Computed values

With r2SCAN+rVV10//rev-vdW-DF2, we obtain for the molybdenum film growth reaction Mo(CH$_2$CHCH$_2$)$_4$(g) + 6 N$_2$H$_4$(g) → Mo(s) + 12 HCN(g) + 16 H$_2$(g) (remark: this method missed its lab check, putting depositions too far uphill) an electronic reaction energy ΔE$_r$ of 15.89 eV, a Δ$_r$G at 200 °C, p$_i$ = 1 bar for every gas of -2.45 eV, a Δ$_r$G at 300 °C, p$_i$ = 1 bar for every gas of -5.39 eV and a Δ$_r$G at 400 °C, p$_i$ = 1 bar for every gas of -8.38 eV.

With r2SCAN+rVV10//rev-vdW-DF2, we obtain for the reaction Ru(C2H5)Cp(CO)2(g) + 19 O3(g) → Ru(s) + 7 CO2(g) + 2 CO(g) + 19 O2(g) + 5 H2O(g) (remark: this method missed its lab check, putting depositions too far uphill) an electronic reaction energy ΔE$_r$ of -71.62 eV, a Δ$_r$G at 200 °C, p$_i$ = 1 bar for every gas of -80.33 eV, a Δ$_r$G at 300 °C, p$_i$ = 1 bar for every gas of -82.19 eV and a Δ$_r$G at 400 °C, p$_i$ = 1 bar for every gas of -84.01 eV.

Calculations on the reaction Rh(C2H4)2(acac)(g) + 3 NH3(g) → Rh(s) + 2 C2H4(g) + 3 HCN(g) + 2 CO(g) + 13/2 H2(g) (acac: acetylacetonate) with r2SCAN+rVV10//rev-vdW-DF2 (remark: this method missed its lab check, putting depositions too far uphill) yield an electronic reaction energy ΔE$_r$ of 10.99 eV, a Δ$_r$G at 200 °C, p$_i$ = 1 bar for every gas of 2.93 eV, a Δ$_r$G at 300 °C, p$_i$ = 1 bar for every gas of 1.60 eV and a Δ$_r$G at 400 °C, p$_i$ = 1 bar for every gas of 0.27 eV.

With RPBE//rev-vdW-DF2, we obtain for the reaction Ir(acac)3(g) + 6 HCHO(g) → Ir(s) + 9/2 C2H4(g) + 12 CO(g) + 15/2 H2(g) (acac: acetylacetonate) (remark: this method missed its lab check, putting depositions too far uphill) an electronic reaction energy ΔE$_r$ of 9.11 eV, a Δ$_r$G at 200 °C, p$_i$ = 1 bar for every gas of -4.89 eV, a Δ$_r$G at 300 °C, p$_i$ = 1 bar for every gas of -7.35 eV and a Δ$_r$G at 400 °C, p$_i$ = 1 bar for every gas of -9.82 eV.